First-principles data

We ran ωB97M-V/SMD//B3LYP-D4 on the intermediate in the aqueous cleavage of the P-O bond of PO(OH)2-OPO(OH)2 (a cluster model of phosphosilicate glass) by H3PO4 (3 further explicit waters, etchant at 1 mol/L, associative path; at this point: adduct) and found that its P-O WBO (bond to leaving group) is 0.52, its partial charge on the central P from IAO population analysis is 2.24 e and its leaving O atom charge (IAO) is -0.97 e.